Calculated properties

formula	system	theory	remark	result
V_O in an a-Al₂O₃ stack with Mo(110) electrodes on both sides and 6.2 excess O/nm²	amorphous Al₂O₃ region, 5.9 Å away from the last atomic plane of the electrode at interface 2, bonded to 3×Al, 8.9×10¹³ cm⁻²	HSE06	one site in one model; not checked against measurements	formation energy with E_F at the electrode Fermi level, relative to O₂ molecules 6.47 eV; E_scav(O), this site → interstitial in the electrode interior (negative = exothermic) 5.78 eV; relocation energy of oxygen from this site to the nearest interface (negative if favorable) 2.57 eV
H interstitial in a TiN(001)/amorphous SiO₂/TiN(001) stack containing 1.7 additional O per nm²	2.0 Å from the outermost electrode layer at interface 1, areal density 8.6×10¹³ cm⁻²	LAK	one site in one model; not checked against measurements	formation energy with E_F at the electrode Fermi level, relative to H₂ molecules -0.26 eV
interstitial O in a stack of monoclinic HfO2(010) between Mo(110) electrodes with 5.6 more O per nm²	monoclinic HfO₂ side of interface 1, 3.8 Å from the outer electrode plane, sheet density 9.4×10¹³ cm⁻²	LAK	one site in one model; the defect moves or rebonds away from this site; only one void was searched; not checked against measurements	formation energy with E_F at the electrode Fermi level, relative to O₂ molecules -3.81 eV
O on N's site in a stack of amorphous Al₂O₃ between TiN(001) electrodes	in the electrode, 4.2 Å from interface 1, coordinated by 6 Ti, 8.6×10¹³ cm⁻²	HSE06	one site in one model; not checked against measurements	defect formation energy at the electrode Fermi level, referenced to O₂ and N₂ molecules -1.51 eV
Al_Mo in Mo(110)/a-SiO₂/Mo(110) (O excess of 1.8 nm⁻²)	at interface 1 in the electrode's terminating plane, bound to 6 Mo + 2 O, defect density 8.9×10¹³ per cm²	PBEsol	one site in one model; includes a wider rearrangement of the stack; not checked against measurements	formation energy at the electrode's Fermi level (against fcc Al and bcc Mo) -0.95 eV
Al on N's site in a stack of monoclinic HfO₂(001) between TiN(111) electrodes	site in the electrode's interface layer (interface 1), CN(Ti) = 6, 6.3×10¹³ cm⁻²	HSE06	one site in one model; the defect moves or rebonds away from this site; far spins add noise; a hybrid's energy for a metal is a doubtful reference; not checked against measurements	formation energy at the electrode's Fermi level (against fcc Al and N2 molecules) 5.79 eV
substitutional O_N in the a-ZrO₂-based stack between TiN(001) electrodes, O excess 5.2 nm⁻²	site in the electrode's interface layer (interface 1), CN(Ti) = 5, 8.6×10¹³ cm⁻²	r2SCAN	one site in one model; not checked against measurements	defect formation energy at the electrode Fermi level, referenced to O₂ and N₂ molecules -2.62 eV
Ta vacancy in a stack of amorphous HfO2 between TaN(001) electrodes with 4.8 more O per nm²	at interface 1 in the electrode's terminating plane, bound to 5 N + 1 O, defect density 8.0×10¹³ per cm²	HSE06	one site in one model; includes a wider rearrangement of the stack; a hybrid's energy for a metal is a doubtful reference; not checked against measurements	formation energy at the electrode's Fermi level (against bcc Ta) -0.38 eV
N_O in the TaC(001)/m-HfO₂(001)/TaC(001) stack	interface 1, m-HfO₂ side, 9.1 Å from the electrode's surface plane, site bonded to 3 Hf, 7.5×10¹³ /cm²	HSE06	one site in one model; not checked against measurements	defect formation energy at the electrode Fermi level, referenced to N₂ and O₂ molecules 3.01 eV
Al on Ru's site in a stack of amorphous HfO2 between Ru(0001) electrodes	in the electrode's outer plane at interface 1, at a site bonded to 1 Hf + 9 Ru, 10.5×10¹³ per cm²	HSE06	one site in one model; run without spin; a hybrid's energy for a metal is a doubtful reference; not checked against measurements	formation energy at the electrode's Fermi level, against fcc Al and hcp Ru -1.43 eV
Ru on Al's site in a stack of amorphous Al2O3 between Ru(0001) electrodes	d = 2.0 Å from the electrode's outermost plane, interface 1, 3 O + 2 Ru coordination, 10.5×10¹³ cm^-2	PBEsol	one site in one model; not checked against measurements	formation energy at the electrode's Fermi level (against hcp Ru and fcc Al) 4.66 eV
interstitial O in a stack of amorphous HfO2 and amorphous SiO2 between TiN(001) electrodes with 1.7 more O per nm²	2.0 Å from the electrode's outer plane at interface 1 (with the amorphous HfO2), 8.6×10¹³ per cm²	PBEsol	one site in one model; the defect moves or rebonds away from this site; includes a wider rearrangement of the stack; not checked against measurements	formation energy with E_F at the electrode Fermi level, relative to O₂ molecules -4.09 eV